DFT results

| formula | symmetry | system | method | remark | result | measured |
|---|---|---|---|---|---|---|
| chalcopyrite GaAgTe2 | - | Nb_Ag, 25% Nb doping | HSE03 | - | theoretical maximum bandgap in the neighbourhood of the Fermi energy 0.322 eV; theoretical E_gap (HOMO-LUMO) 0.130 eV | undoped GaAgTe2 (chalcopyrite, I-42d): band gap 1.32 eV (300 K) |
| Mg4BaGe2Si | P4/mmm | V_Si^0, 32-atom supercell, referenced to the pure elements | AM05 | doubtful: it includes the strain energy of another functional's geometry | ΔE_f 1.7 eV | - |
| Sn3InRh4La2 | P-4m2 | In_Sn^0 (4-fold site), 30-atom supercell, referenced to the pure elements | SG4 | doubtful: it includes the strain energy of another functional's geometry | ΔE_f 0.6 eV | - |
| Cu3AgRu2 (010) surface | Amm2 | slab thickness = 5.0 Å | HISS | doubtful: it includes the strain energy of another functional's geometry | surface energy σ 1.4 J m-2 | - |
| LiNaO2 (11-20) surface | P6_3/mmc | slab thickness = 4.9 Å | DFT-r2SCAN | - | E_vac − E_CBM 1.6 eV | - |
| ZnCuHf4 (101) surface | P4/mcc | slab thickness = 5.9 Å | BEEF-vdW | - | density of states within about 0.2 eV of the Fermi energy 1.323 states/eV per atom | - |
| Sc8As3Se4 | C2/m | Ga substituting for As (site 2 of 2), 1 in 6 | DFT-r2SCAN | - | substitutional energy 2.1 eV | - |
| Al2GaMg2 (001) surface | P2/m | slab thickness = 20.7 Å | DFT-HSE06 | doubtful: it includes the strain energy of another functional's geometry | surface energy σ 0.9 J m-2 | - |